{"compound": "rhombohedral HgGa4As4Te", "space_group": "R3m", "method": "HISS", "volume [Å³/atom]": 24.5}
{"compound": "hexagonal NiSn", "space_group": "P63/mmc", "system": "[0001] axis strained uniaxially by +0.75%", "method": "GGA-PBEsol", "remark": "without LO-TO splitting", "highest zone-center phonon [cm-1]": 256}
{"compound": "monoclinic Bi2InTe4Cl", "space_group": "C2/m", "method": "MS-PBEl", "remark": "doubtful", "hole mass (harmonic mean over directions) [m_e]": 0.270}
{"compound": "cubic Ni6In2C", "space_group": "Fm-3m", "method": "r2SCAN meta-GGA", "volume [Å³/atom]": 11.8}
{"compound": "tetragonal CaAu4ZnIn", "space_group": "I-4m2", "method": "HSE06 hybrid DFT", "volume [Å³/atom]": 19.6}
{"compound": "orthorhombic TiNiGe", "space_group": "Pnma", "system": "+0.75% equibiaxial strain in (001)", "method": "rev-vdW-DF2", "energy relative to the unstrained cell [meV/atom]": 1.188, "mean in-plane stress, positive in tension [GPa]": 1.935}
{"compound": "tetragonal RbKMg2As2", "space_group": "P4mm", "system": "cell parameters taken from RbKMg2P2", "method": "HLE17", "calculated band gap [eV]": 2.15}
{"compound": "monoclinic Ag2Al", "space_group": "C2/c", "method": "GGA-PBEsol", "formation energy [eV/atom]": -0.11}
{"compound": "tetragonal Cd2Cu", "space_group": "I4/mmm", "method": "r²SCAN+D3(BJ)", "calculated band gap [eV]": 0.00}
{"compound": "tetragonal V2MoPd", "space_group": "P4/nmm", "method": "r²SCAN-L", "formation energy [eV/atom]": -0.16}
{"compound": "ZrNiSi2", "space_group": "Pmma", "system": "on the lattice of ZrTiSi2", "method": "DFT-LDA", "density of states within about 0.4 eV of the Fermi level [states/eV per atom]": 0.438}
{"compound": "cubic Ni7Cu", "space_group": "Fm-3m", "system": "cell parameters taken from Ni7Ag", "method": "r2SCAN meta-GGA", "lowest optical phonon at the zone centre (negative if imaginary) [cm⁻¹]": 127.4}
{"compound": "monoclinic Pt8Pd3Au", "space_group": "C2/m", "method": "r2SCAN meta-GGA", "density of states within about 0.4 eV of the Fermi level [states/eV per atom]": 1.390, "shear modulus (Hill average) [GPa]": 54.92, "Young's modulus (Hill average) [GPa]": 153.0, "highest zone-centre vibration of the computed cell [cm⁻¹]": 208.9, "energy of mixing from Pt2Pd and Pt2Au in the I4/mmm structure [meV/atom]": -2.088, "Poisson's ratio (Hill average)": 0.393}
{"compound": "rhombohedral Hf2V3Cu", "space_group": "R-3m", "system": "cell parameters taken from Hf2V3Pt", "method": "vdW-DF-C09", "density of states within about 0.2 eV of the Fermi level [states/eV per atom]": 1.139}
{"compound": "tetragonal NaCuC2", "space_group": "P4/mmm", "system": "[100] axis strained uniaxially by -0.5%", "method": "r2SCAN meta-GGA", "energy relative to the unstrained cell [meV/atom]": 0.055, "uniaxial stress, positive in tension [GPa]": -0.208}
{"compound": "monoclinic Sr2TaNbF14", "space_group": "Pm", "method": "TASK", "remark": "doubtful", "hole mass (harmonic mean over directions) [m_e]": 4.378}
{"compound": "tetragonal Mg3CdSe4", "space_group": "P-4m2", "method": "SG4", "lowest optical phonon at the zone centre (negative if imaginary) [cm⁻¹]": 43.62}
{"compound": "tetragonal BaPdGa", "space_group": "P4/nmm", "method": "HSE06 hybrid DFT", "remark": "doubtful: it includes the strain energy of another functional's geometry", "formation energy [eV/atom]": -0.69}
{"compound": "orthorhombic GeSi5C2", "space_group": "Amm2", "system": "under 4.5 GPa", "method": "GFN1-xTB (tight binding)", "density of states within about 0.2 eV of the Fermi level [states/eV per atom]": 0.151}
{"compound": "rhombohedral Zn5S3SeTe", "space_group": "R3m", "method": "PET-OMat-S (machine-learned potential)", "remark": "without LO-TO splitting", "highest zone-center phonon [cm-1]": 318}
{"compound": "orthorhombic Cd7S4Se3", "space_group": "Imm2", "method": "SOGGA", "hole mass (harmonic mean over directions) [m_e]": 0.218}
{"compound": "tetragonal NaBTiO4", "space_group": "I-4", "method": "DD-r²SCANH", "calculated smallest direct gap [eV]": 7.586}
{"compound": "Mg2ZnO3", "space_group": "I4/mmm", "system": "+2.4% uniaxial strain along [110]", "method": "evGW0@PBEsol", "calculated smallest direct gap [eV]": 5.541}
{"compound": "cubic ZrTi3Ag4In4", "space_group": "P-43m", "method": "GGA-PBEsol", "transverse speed of sound in a polycrystal [km/s]": 2.202, "elastic Debye temperature [K]": 267.7}
{"compound": "tetragonal Bi2O3", "space_group": "P-421c", "method": "DD-RSH-CAM+SOC", "calculated smallest direct gap [eV]": 3.044, "experiment": "band gap 2.58 eV (β, tetragonal)"}
{"compound": "trigonal HfNbSi2C4", "space_group": "P3m1", "method": "MACE-MPA-0 (machine-learned potential)", "lowest optical phonon at the zone centre (negative if imaginary) [cm⁻¹]": 43.63}
{"compound": "monoclinic KSnFI2", "space_group": "P21/m", "method": "optB88-vdW", "remark": "without LO-TO splitting", "highest zone-center phonon [cm-1]": 371}
{"compound": "θ-TaN", "space_group": "P-6m2", "method": "PET-MAD-S 1.6 (machine-learned potential)", "remark": "without LO-TO splitting", "highest zone-center phonon [cm-1]": 499}
{"compound": "trigonal Ga3Al3Te2SeS3", "space_group": "P31m", "method": "DFT-LDA", "formation energy [eV/atom]": -0.65}
{"compound": "trigonal MgYIr2Ga2", "space_group": "P-3m1", "method": "GGA-PBEsol", "volume [Å³/atom]": 17.2}
{"compound": "orthorhombic ScMo5", "space_group": "Cmmm", "method": "PET-MAD-S 1.6 (machine-learned potential)", "bulk modulus [GPa]": 179}
{"compound": "rhombohedral Cd3Hg2Se5", "space_group": "R3m", "system": "+1% equibiaxial strain in (10-10)", "method": "r2SCAN meta-GGA", "remark": "doubtful: the gap is so narrow that the bands may be crossed or inverted", "calculated band gap [eV]": 0.13}